Calculated properties

Compound & Space group & System & Functional & Remark & Result \\
\hline
alpha-quartz SiO2 & P3221 & Ge on Si's site next to N on O's site, in its lowest form at each charge & HSE06 & the supercell may bias an open shell's anisotropy; not checked against measurements & slope of the formation energy with tensile biaxial strain in the (001) plane (charge 0) -17 meV/%; slope of the formation energy with tensile strain under uniaxial stress along [100] (charge 0, minimum over orientations) -19 meV/%; slope of the formation energy with tensile strain under uniaxial stress along [100] (charge 0, maximum over orientations) -3 meV/% \\
A-La₂O₃ & - & vacancy–F complex (V_O–F_O), minimum-energy configuration at every charge state & r2SCAN & the supercell may bias an open shell's anisotropy; not checked against measurements & slope of the formation energy with tensile biaxial strain in the (001) plane (charge -1, Fermi level at the valence band top) -125 meV/%; slope of the formation energy with tensile strain under uniaxial stress along [100] (charge -1, Fermi level at the valence band top, minimum over orientations) -32 meV/%; slope of the formation energy with tensile strain under uniaxial stress along [100] (charge -1, Fermi level at the valence band top, maximum over orientations) -8 meV/% \\
sapphire (Al₂O₃) & - & vacancy–C complex (V_Al–C_Al), minimum-energy configuration at every charge state & DD-r2SCAN & the spin is unsure; the supercell may bias an open shell's anisotropy; not checked against measurements & slope of the formation energy with tensile biaxial strain in the (001) plane (charge 0) 39 meV/%; slope of the formation energy with tensile strain under uniaxial stress along [100] (charge 0, minimum over orientations) 3 meV/%; slope of the formation energy with tensile strain under uniaxial stress along [100] (charge 0, maximum over orientations) 34 meV/% \\
MgO & - & Ti–Li complex (Ti_Mg–Li_Mg), minimum-energy configuration at every charge state & r2SCAN & the supercell may bias an open shell's anisotropy; not checked against measurements & slope of the formation energy with tensile biaxial strain in the (001) plane (charge 0, minimum over orientations) -33 meV/%; slope of the formation energy with tensile biaxial strain in the (001) plane (charge 0, maximum over orientations) 7 meV/%; slope of the formation energy with tensile strain under uniaxial stress along [110] (charge 0, minimum over orientations) -15 meV/%; slope of the formation energy with tensile strain under uniaxial stress along [110] (charge 0, maximum over orientations) 3 meV/% \\
rutile GeO₂ & P4₂/mnm & Ga–Al complex (Ga_Ge–Al_Ge), minimum-energy configuration at every charge state & HSE06 & the supercell may bias an open shell's anisotropy; not checked against measurements & slope of the formation energy with tensile biaxial strain in the (001) plane (charge 0) -68 meV/%; slope of the formation energy with tensile strain under uniaxial stress along [100] (charge 0) -19 meV/% \\
monoclinic ZrO₂ & - & Ta–Ca complex (Ta_Zr–Ca_Zr), minimum-energy configuration at every charge state & DD-r2SCAN & the supercell may bias an open shell's anisotropy; not checked against measurements & slope of the formation energy with tensile biaxial strain in the (001) plane (charge -2, Fermi level at the valence band top) -161 meV/%; slope of the formation energy with tensile strain under uniaxial stress along [100] (charge -2, Fermi level at the valence band top) -117 meV/% \\
HfSiO₄ & I4₁/amd & Y–Y complex (Y_Hf–Y_Hf), minimum-energy configuration at every charge state & HSE06 & the supercell may bias an open shell's anisotropy; not checked against measurements & slope of the formation energy with tensile biaxial strain in the (001) plane (charge -1, Fermi level at the valence band top) -366 meV/%; slope of the formation energy with tensile strain under uniaxial stress along [100] (charge -1, Fermi level at the valence band top, minimum over orientations) -191 meV/%; slope of the formation energy with tensile strain under uniaxial stress along [100] (charge -1, Fermi level at the valence band top, maximum over orientations) -158 meV/% \\
m-HfO₂ & - & Fe at an interstitial site (Feᵢ), minimum-energy configuration at every charge state & HSE06 & the supercell may bias an open shell's anisotropy; not checked against measurements & slope of the formation energy with tensile biaxial strain in the (001) plane (charge +3, Fermi level at the valence band top) -126 meV/%; slope of the formation energy with tensile strain under uniaxial stress along [100] (charge +3, Fermi level at the valence band top) 1 meV/% \\